clean GaSb(110), reaction Ga(C2H5)3(g) → Ga(C2H5)2* + C2H5* (dissociative adsorption; Ga(C2H5)2 goes to the Sb atom and C2H5 to the Ga atom) at two bonded surface atoms (bare Ga and bare Sb), 1.58 nm² cell; r2SCAN+rVV10; Ga-Sb distance at the transition state (a bond that the reaction forms): 2.70 Å; C-Ga distance at the transition state (a bond that the reaction forms): 2.14 Å; Ga-C distance at the transition state (a bond that the reaction breaks): 2.48 Å; lower bound on the transition state's imaginary frequency: 36 cm-1